Computed values

DFT (r2SCAN) gives K₂BiTaO₆ [Cmmm, No. 65] a cell volume per atom of 14 Å3/atom.